r2SCAN+rVV10 gives monoclinic AlNbO4 (space group C2/m) a mass per unit volume of 4.35 g cm⁻³, an energy above the convex hull of competing phases of 6 meV atom⁻¹ and a cohesive energy Ec of 6.78 eV/atom.

r2SCAN+rVV10 gives Cd2SiO4 (space group Pnma) a mass per unit volume of 4.93 g cm⁻³, an energy above the convex hull of competing phases of 75 meV atom⁻¹ and a cohesive energy Ec of 4.74 eV/atom.

r2SCAN+rVV10 gives Bi2MoO6 (space group C2/m) a mass per unit volume of 8.31 g cm⁻³, an energy above the convex hull of competing phases of 28 meV atom⁻¹ and a cohesive energy Ec of 4.88 eV/atom. Measurements on Bi2MoO6 (γ'', orthorhombic, metastable) find a density of 7.85 g/cm³ (X-ray density).

r2SCAN meta-GGA predicts that HfCrCo (space group Amm2) has a mass per unit volume of 10.99 g cm⁻³, an energy above the convex hull of competing phases of 197 meV atom⁻¹, a cohesive energy Ec of 4.94 eV/atom and a N(EF) of 0.88 per eV per atom.